Computed values

crystal  symmetry  system  method  remark  result
HfO<sub>4</sub>Si  I4<sub>1</sub>/amd  substitutional K on the Hf site  HSE06  -  free-to-bound emission linewidth at 300 K (electron capture in charge state -2) 0.81 eV
the reaction AlH3(N(CH3)3)* → AlH2(N(CH3)3)* + H* on Mo(110) precovered with 5.3 I per nm²  -  1.12 nm² cell  r²SCAN+rVV10//rev-vdW-DF2  the same calculation in rev-vdW-DF2 missed its lab check on clean surfaces' barriers; it may split as it lands  activation barrier relative to the adsorbed reactant 0.29 eV
interstitial H at the (-111) twin boundary in monoclinic HfO2  -  charge state q = -1, one solute per 1.32 nm² of boundary  r2SCAN  not checked against measurements; no finite-size charge correction; the two grains differ in potential  interstitial segregation energy from bulk HfO<sub>2</sub> at the lowest-energy segregation site (negative if exothermic) -1.62 eV
amorphous gallium zinc oxide with an atomic Ga:Zn ratio of 1:2  -  H atom (of a hydroxyl; nearest O at 0.968 and 2.71 Å; its O has Zn at 2.06 Å (which has 4 O), Zn at 2.08 Å (4 O), Zn at 2.08 Å (4 O)) at interstitial H (charge -1; as a hydroxyl; nearest metals Zn at 2.4 Å, Zn at 2.6 Å, Zn at 2.6 Å, Zn at 2.6 Å and Zn at 2.7 Å)  r2SCAN  such values missed their lab check, which had only other elements; a learned potential made the glass; metals trap two of the electrons, and in HSE06 such forms are almost never as stable as charge +1; includes a lasting rearrangement of the glass  ²H quadrupole coupling constant C_Q 0.294 MHz; asymmetry parameter of the nuclear quadrupole interaction 0.04
alpha-quartz O<sub>2</sub>Si  P3<sub>2</sub>21  complex formed by an interstitial Li atom and substitutional C on the O site, μ<sub>tot</sub>(q = +1) = 2 μB, μ<sub>tot</sub>(q = 0) = 1 μB, q = 0 in a metastable atomic configuration  r2SCAN  the pair isn't bound at some charges; such barriers missed their lab check, and real ones can be far lower  classical electron-capture energy barrier from the crossing of the configuration-coordinate curves, initial charge +1 1.45 eV; Marcus-theory energy barrier to electron capture, initial charge +1 1.45 eV; ΔE<sub>b</sub> for hole capture, q = 0 (classical, from potential energy curves along the configuration coordinate) 0.41 eV; non-radiative hole-capture barrier by Marcus theory, starting from charge state 0 0.32 eV
non-crystalline In–Ga–Zn oxide with [In]:[Ga]:[Zn] = 1:4:1  -  Ga atom (neighbours O at 1.88, 1.90 and 1.98 Å; H at 2.16 Å; nearest metal Ga at 2.64 Å; 1.57 Å from the defect) at an O vacancy with one H 2.2 Å away (charge 0; as H on metal; the missing O was bonded to 3 Ga; the metals nearest to the vacant site are Ga at 1.6 Å, Ga at 1.7 Å, Ga at 2.4 Å, Ga at 3.7 Å and Ga at 3.7 Å)  LAK on r²SCAN geometries  not checked against measurements; a learned potential made the glass; the isotropic part lacks core polarization; this form is never the stable one in HSE06  ⁶⁹Ga isotropic hyperfine coupling constant 1700 MHz; gallium-69 principal hyperfine value of least magnitude 1646 MHz; ⁶⁹Ga hyperfine coupling A<sub>yy</sub> (intermediate-magnitude principal value) 1655 MHz; ⁶⁹Ga hyperfine coupling A<sub>zz</sub> (largest-magnitude principal value) 1800 MHz
monoclinic ZrO2  P21/c  C on O's site next to Cl on O's site, charge 0, spin 1/2, on the O site with 4 Zr at a mean 2.21 Å and the O site with 3 Zr at a mean 2.09 Å, about C1 symmetry, nucleus: Cl with 3 Zr at 2.43 to 2.58 Å, 1 C at 2.49 Å and 3 O at 2.67 to 2.78 Å, part of the defect, 2.49 Å from the atom with the most spin  r²SCAN on HSE06 geometries  this charge is never the stable one  ³⁵Cl quadrupole coupling constant 12.2 MHz; site spin magnetisation (Voronoi-cell integration) 0.094 electrons
Br-terminated Si(100)-(2×1) (one Br per dimer atom)  -  etch step (*Si)SiBr3 + Cl2(g) → *SiCl + SiBr3Cl(g) (Cl2 breaking the last Si-Si back bond; once the site has reacted with 2 Br2), lateral cell size: 1.18 nm²  r²SCAN+rVV10  includes the strain of a crowded layer; its k-points omit Γ, so the gap may be too wide  slab valence band maximum (VBM) including surface states, relative to vacuum, before reaction -6.15 eV; E<sub>LUMO</sub> (slab, before reaction, vs. vacuum) -4.56 eV
amorphous Ni<sub>55</sub>W<sub>45</sub> with one added Pd atom  -  largest-void insertion with ionic relaxation, mean of the per-site values  RPBE on r²SCAN geometries  not checked against measurements; a learned potential made the glass; other atoms move most in some hops  solution energy at the saddle point of the lowest-barrier hop, relative to bulk Pd 2.21 eV
clean Al(111)  -  Cl atom (bonded to Ta, and to Al of the surface; Cl-Ta 2.50 Å, Cl-surface Al 2.32 Å; one of 2 alike) of intact adsorbed TaCl5, surface concentration Γ = 0.91 nm⁻²  r²SCAN on r²SCAN+rVV10 geometries  -  ground-state Bader charge of Cl -0.75 e; Bader charge on Cl in the core-hole state, including the charge of the hole -0.11 e; number of electrons gained by the adsorbate on core-hole formation from Bader analysis, which overestimates the charge transfer 0.66
alpha-Al2O3  R-3c  Hf on Al's site next to a vacancy of Al, charge +2, spin 2, about C1 symmetry  HSE06  the ground state is unsure  total spin population on the Al atoms -0.06 electrons; total spin population on the Hf atoms 0.00 electrons; total spin population on the O atoms 4.07 electrons
Si<sub>4</sub>O<sub>5</sub>N<sub>2</sub> layer on Si(001)  -  Si dangling bond (backed by three Si, a centre of the Pb family) with added Br near the interface, z = 0.9 Å into Si, with z = 0 at interface 1  HISS  one site in one model; shallow levels aren't counted; a lower structure may be missing  stable defect charge state q from VBM to CBM of Si 0.00 e
non-crystalline In–Ga–Zn oxide with [In]:[Ga]:[Zn] = 2:1:3  -  O atom (bonded to 3 In and 1 Zn; 1.61 Å from the defect) at interstitial H (charge -1; as a hydroxyl; nearest metals In at 2.3 Å, In at 2.5 Å, Zn at 2.5 Å, Zn at 2.6 Å and Zn at 2.7 Å)  r2SCAN  not checked against measurements; a learned potential made the glass; metals trap two of the electrons, and in HSE06 such forms are almost never as stable as charge +1; without the cell's charged background, about 0.2 eV higher per unit of positive charge; with the core hole its sign may differ  O 1s binding energy shift without final-state effects, relative to the O average in the defect-free film 0.02 eV; initial-state oxygen 1s core-electron binding energy minus that of the same atom without the defect -0.14 eV
hydrogen transfer to the surface (CH<sub>2</sub>CHCH<sub>2</sub>* → CH<sub>2</sub>CCH<sub>2</sub>* + H*) on Si-terminated NiSi<sub>2</sub>(111) with an initial Si adatom density of 2.6 nm⁻²  -  periodic surface cell of 1.15 square nanometres  harmonic transition-state theory on rev-vdW-DF2  this method missed its lab check on clean surfaces' barriers; the surface itself rearranges  log10 k<sub>fwd</sub> (s⁻¹) at 200 °C -0.4; log10 k<sub>fwd</sub> (s⁻¹) at 300 °C 2.2; log10 k<sub>fwd</sub> (s⁻¹) at 400 °C 4.0; log10 of the reverse rate coefficient in s⁻¹ per surface site at 300 °C, for unit coverages of the reacting species 0.4
amorphous In-Ga-Zn oxide (In:Ga:Zn = 3:2:1)  -  In atom (with a share of the trapped electrons; neighbours O at 2.12, 2.20, 2.21 and 2.34 Å; nearest metal Ga at 2.69 Å; 4.77 Å from the defect) at interstitial H (charge -1; as a hydroxyl; nearest metals Ga at 2.3 Å, In at 2.5 Å, Ga at 2.5 Å, In at 2.6 Å and In at 2.9 Å)  r²SCAN ΔSCF  not checked against measurements; a learned potential made the glass; metals trap two of the electrons, and in HSE06 such forms are almost never as stable as charge +1; includes a lasting rearrangement of the glass; without the cell's charged background, about 0.2 eV higher per unit of positive charge  In 3d BE shift vs. mean In BE of the defect-free film -0.05 eV
CoCl<sub>2</sub>(10-14) with a single CoCl<sub>2</sub> unit added  -  reaction Co* + Cl* + H2(g) → CoH* + HCl(g) at the added Co atom (originally bonded to 4 Cl), in-plane supercell area: 1.49 nm2  HSE06-D3(BJ)//r²SCAN+rVV10  not checked against measurements  ligand-uptake reaction energy 1.42 eV
amorphous indium gallium oxide with an atomic In:Ga ratio of 1:5  -  O atom (bonded to 3 Ga; 2.73 Å from the defect) at an O vacancy (charge 0; the missing O was bonded to 3 Ga; nearest metals Ga at 1.5 Å, Ga at 1.5 Å, Ga at 3.4 Å, Ga at 3.7 Å and Ga at 3.7 Å)  r2SCAN  such values missed their lab check; a learned potential made the glass; includes a lasting rearrangement of the glass  ¹⁷O quadrupole coupling C_Q (eQV_zz/h) 5.98 MHz; asymmetry parameter of the nuclear quadrupole interaction 0.16
(110) CuBr surface  -  in-plane supercell area: 1.78 nm2  HSE06-D3(BJ)//r²SCAN+rVV10  the whole slab distorted, so it may not be the real surface  VBM position of the slab on the absolute vacuum scale -6.27 eV; lowest empty electronic level of the slab, measured from vacuum -3.73 eV
Ge  -  interstitial vanadium atom, at the measured lattice, charge +1, spin 2, about Td symmetry, nucleus: Ge with 4 Ge at 2.43 to 2.45 Å, 5.01 Å from the atom with the most spin, mean of 4 alike  HSE06  a mean over unlike nuclei or directions; the isotropic part lacks core polarization  germanium-73 hyperfine tensor eigenvalue closest to zero -3.67 MHz; intermediate-magnitude principal value of the ⁷³Ge hyperfine tensor -3.67 MHz; ⁷³Ge A-tensor eigenvalue of largest magnitude -3.68 MHz
interstitial H in amorphous In-Sb oxide (In:Sb = 5:1)  -  mean over sites  r2SCAN  a learned potential made the glass; not checked against measurements; the RPA puts such levels lower in energy; some of its traps are shallow in r2SCAN, and may ionise in a larger cell  (+/-) level's depth below the conduction band minimum -1.00 eV; E<sub>c</sub> − E(+1/-1), both charge states taken after any downhill hop -1.04 eV
otherwise clean Si(001)-2×1, with its top three layers of Ge  -  reaction Cl* + H* → HCl(g) (recombinative desorption) at the two atoms of one dimer (Ge-Cl and Ge-H), 2.36 nm² simulation cell  HSE06-D3(BJ)//r²SCAN+rVV10  r2SCAN+rVV10 missed its lab check on barriers  barrier height 1.66 eV; energy barrier of the reverse surface reaction, from adsorbed products 0.14 eV; maximum uphill energy along the full pathway through desorption, from any state to any later one 1.87 eV
cassiterite (O<sub>2</sub>Sn)  -  substitutional As on the O site, net charge +3, off-centre As in the optimised geometry, akin to an interstitial with an adjacent vacancy  HSE06  -  arsenic–oxygen separation (3rd closest O atom neighbouring As or its initial position) 3.65 Å; longitudinal spring constant between arsenic and its 3rd nearest oxygen atom among the neighbors of its relaxed and initial positions -0.2 eV/Å²
Mg diffusion along the Σ5 (310)[001] symmetric tilt grain boundary in fcc Rh  -  -  r2SCAN  this method missed its lab check  E<sub>a</sub> along [1-30], with any defect formation energy included 1.90 eV
clean Ru(0001)  -  C atom (bonded to N and 3 C; C-N 1.47 Å, C-C 1.53 Å) of intact adsorbed Mo(NtBu)2(NMe2)2, surface concentration Γ = 0.63 nm⁻²  r²SCAN on r²SCAN+rVV10 geometries  partly dissociated, with a bond stretched by over 18%  ground-state Bader charge of C 0.43 e; Bader charge on C in the core-hole state, including the charge of the hole -0.66 e; number of electrons gained by the adsorbate on core-hole formation from Bader analysis, which overestimates the charge transfer 0.68